DFT results

| crystal | symmetry | case | functional | remark | result |
|---|---|---|---|---|---|
| fluorite-type Al2Cu | Fm-3m, no. 225 | - | r2SCAN meta-GGA | without LO-TO splitting | highest Γ-point phonon frequency 288 cm⁻¹ |
| hexagonal Nb6RuAlC4 | P-6m2, no. 187 | - | GGA-PBEsol | without LO-TO splitting | highest Γ-point phonon frequency 631 cm⁻¹ |
| tetragonal GdSnS | P4/nmm, no. 129 | - | MACE-MPA-0 (machine-learned potential) | - | cell volume per atom 30 A^3/atom |
| trigonal BaSr2S3 | P-3m1, no. 164 | - | HSE06+BSE | - | index of refraction n at a wavelength of 589 nm accounting for electron-hole attraction 2.386 |
| Ga3Al2BAs6 | P3m1 | +1.6% biaxial strain in the (0001) plane | HSE06 hybrid DFT | without LO-TO splitting | highest Γ-point phonon frequency 652 cm⁻¹ |
| cubic BaSr3Pd | Pm-3m, no. 221 | - | PET-OMAD-S (machine-learned potential) | without LO-TO splitting | highest Γ-point phonon frequency 137 cm⁻¹ |
| Cs2KRbCa4Sb4 | I4mm | - | optB88-vdW | - | heat of formation -0.9 eV per atom |
| YAuP2 | I-4m2 | - | SevenNet-0 (machine-learned potential) | - | cell volume per atom 20 A^3/atom |